compound, space group, functional, result
Ca2 Cu4 Ga3 Sn1, P-4m2, r²SCAN, mean Bader charge (Ca) 1.41 e; mean Bader charge (Cu) -0.50 e; mean Bader charge (Ga) -0.22 e; mean Bader charge (Sn) -0.16 e
Al1 Nb1 Ti1, Pnma, r²SCAN, states at the Fermi level per eV per atom of its element (Ti 3d) 1.03; states at the Fermi level per eV per atom of its element (Nb 4d) 0.76; states at the Fermi level per eV per atom of its element (Al 3p) 0.32
C24H26N8, P-1, r²SCAN+rVV10, distance to the next valence band 0.00 eV
Ba1 Ni1 Pu1 Se3, Cmcm, r²SCAN+rVV10, volume 25 Å³/atom
Ba1 Cu1 O8 S2, P-1, r²SCAN, elastic constant (C11) 149 GPa; elastic constant (C12) 38.9 GPa; elastic constant (C13) 47.9 GPa; elastic constant (C22) 89.8 GPa; elastic constant (C23) 36.1 GPa; elastic constant (C33) 68.9 GPa
Fe1 Rh4 Ti1 Zn2, P4/mmm, r²SCAN, magnetisation 0.47 T; spin polarisation at Fermi level 16 %
Co6 La1 Y1, R3m, r²SCAN, plasma frequency 2.61 eV; rms Fermi velocity 2.22 ×10⁵ m/s; resistivity times mean free path 19.9 ×10⁻¹⁶ Ω m²; lowest plasma frequency 2.47 eV; highest plasma frequency 2.68 eV; resistivity times mean free path along best axis 17.3 ×10⁻¹⁶ Ω m²
Cl4 In1 Mn1 Na1, P21/m, HSE, sizes of the largest moments within atomic spheres (Mn) 4.31 μB